Simulation summary

Crystal & Space group & Case & Functional & Remark & Result \\
\hline
Cu2CdGeSe2S2 & C2 & Sb on Ge's site & r2SCAN with HSE06 band edges & - & (+1/0) CTL above the VBM 0.79 eV; (+1/0) CTL below the CBM 0.41 eV; (0/−1) CTL above the VBM 1.16 eV; (0/−1) CTL below the CBM 0.04 eV \\
ordered Hf$_{0.75}$Zr$_{0.25}$O$_2$ & P-1, No. 2 & H$_{i}$ & r2SCAN with HSE06 band edges & - & (+1/−1) CTL above the VBM 3.85 eV; (+1/−1) CTL below the CBM 1.66 eV \\
Sc4C3 & I-43d & P on C's site & r2SCAN with HSE06 band edges & further charges may be stable & (+1/0) CTL above the VBM 1.01 eV; (+1/0) CTL below the CBM 0.00 eV \\
Ba$_2$CaUO$_6$ & C2/m, No. 12 & F$_{O}$, Wyckoff 4i, at 0.27 0 0.19 in direct coordinates & r2SCAN with HSE06 band edges & - & (+1/0) CTL above the VBM 2.72 eV; (+1/0) CTL below the CBM 1.39 eV \\
orthorhombic barium digermanide & - & P$_{Ge}$, Wyckoff position 4c at (0.2, 0.25, 0.46) & hybrid DFT (HSE06) & further charges may be stable & (+1/−1) CTL above the VBM 0.95 eV; (+1/−1) CTL below the CBM 0.04 eV \\
InAsS$_3$ & Pnma, No. 62 & Mg$_{In}$ & hybrid DFT (HSE06) & - & (+1/−1) CTL above the VBM 0.78 eV; (+1/−1) CTL below the CBM 0.88 eV \\
Li$_2$SnSe$_3$ & Cc, No. 9 & H$_{i}$ & DD-RSH-CAM & - & (+1/−1) CTL above the VBM 2.16 eV; (+1/−1) CTL below the CBM 0.72 eV \\
HfZrO4 & Pc & Mg on Hf's site next to Y on Hf's site, an ordered alloy & DFT (r2SCAN) & the host may rearrange around Mg_Hf–Y_Hf(+1); Mg_Hf–Y_Hf can rearrange into a lower defect & (+1/0) CTL above the VBM -0.09 eV \\
ordered Mg$_{0.5}$Hg$_{0.25}$Zn$_{0.25}$S & I-42m, No. 121 & Al$_{Mg}$ & hybrid DFT (HSE06) & further charges may be stable & (+1/0) CTL above the VBM 2.75 eV; (+1/0) CTL below the CBM 0.04 eV \\
CaAs2O6 & P-31m & C on O's site & hybrid DFT (HSE06) & - & (+4/+2) CTL above the VBM 2.41 eV; (+4/+2) CTL below the CBM 3.30 eV; (+2/+1) CTL above the VBM 2.98 eV; (+2/+1) CTL below the CBM 2.73 eV; (+1/0) CTL above the VBM 3.13 eV; (+1/0) CTL below the CBM 2.58 eV \\
hafnium dioxide & Pca2$_1$, No. 29 & v$_{Hf}$–F$_{O}$ center & hybrid DFT (HSE06) & F_O–v_Hf(-5) may not be converged; F_O–v_Hf can rearrange into a lower defect & (−3/−5) CTL above the VBM 6.07 eV; (−3/−5) CTL below the CBM 0.02 eV \\
cesium tetrathioarsenate & Pnma, No. 62 & N$_{S}$, Wyckoff position 4c at (0.21, 0.25, 0.75) & r2SCAN+rVV10 with HSE06 band edges & - & (0/−1) CTL above the VBM 2.06 eV; (0/−1) CTL below the CBM 1.41 eV \\
H-type lanthanum disilicate & - & C$_{O}$, Wyckoff 2i, at 0.3 0.9 0.98 in direct coordinates & r2SCAN with HSE06 band edges & further charges may be stable & (0/−1) CTL above the VBM 3.22 eV; (0/−1) CTL below the CBM 3.62 eV; (−1/−2) CTL above the VBM 3.93 eV; (−1/−2) CTL below the CBM 2.91 eV \\
4H-silicon carbide & P6$_3$mc, No. 186 & v$_{C}$–Cl$_{C}$ center & DFT (r2SCAN) & Cl_C–v_C(+5) may not be converged; Cl_C–v_C(+4) may not be converged & (+5/+4) CTL above the VBM -0.39 eV \\
Ba2ZnO3 & C2/c & interstitial H & DD-RSH-CAM & - & (+1/−1) CTL above the VBM 3.99 eV; (+1/−1) CTL below the CBM 1.81 eV \\
ordered Mg$_{0.25}$Hg$_{0.75}$Te & P-43m, No. 215 & H$_{i}$ & r2SCAN+rVV10 with HSE06 band edges & - & (+1/0) CTL above the VBM 0.76 eV; (+1/0) CTL below the CBM 0.00 eV \\